[HSE06] ordered Mg0.5Cd0.5Te [Cm] (remark: doubtful: it includes the strain energy of another functional's geometry): heat of formation = -0.81 eV/atom
[PBEsol] LaScV2O8 [I-4m2]: heat of formation = -2.91 eV/atom
[TM] NbTe2Se [Pm] (remark: doubtful: it includes the strain energy of another functional's geometry): heat of formation = -0.48 eV/atom
[PET-MAD-S 1.6 (machine-learned potential)] Ca4InSb [P4/mmm]: heat of formation = -0.76 eV/atom